Ba<sub>3</sub>MgO (space group Pm-3m, cubic), substitutional nitrogen impurity at the oxygen site, substitution level 1/8
functional: r2SCAN+SOC
density of electronic states g(E) within roughly 0.4 eV on either side of the Fermi level: 0.860 states/eV per atom